Simulation summary

| Compound | Case | Theory | Remark | Reaction energy from the separated reactants to the adsorbed products [eV] |
|---|---|---|---|---|
| clean Ru(0001) | reaction [C6H13S]* + RuO4 → [C6H13S]ORuO3* at a full inhibitor layer of hexanethiol (bound by HexSH → C6H13S* + ½ H2; 5.7 per nm²), 1.57 nm² surface unit cell | rev-vdW-DF2//r2SCAN+rVV10 | not checked against measurements | -1.30 |